Simulation summary

formula	symmetry	system	method	distance between the Ga-As neighbours that the load stretches most (at 0% biaxial strain) [Å]	distance between the Ga-As neighbours that the load stretches most (at 0.8% biaxial strain) [Å]	distance between the Ga-As neighbours that the load stretches most (at 2% biaxial strain) [Å]	distance between the Ga-As neighbours that the load stretches most (at 4% biaxial strain) [Å]	distance between the Ga-As neighbours that the load stretches most (at 6% biaxial strain) [Å]	distance between the Ga-As neighbours that the load stretches most (at 8% biaxial strain) [Å]
GaAs	F-43m	in biaxial tension in (111), equal strains in the plane, free along its normal	r2SCAN meta-GGA	2.455	2.469	2.489	2.526	2.563	2.601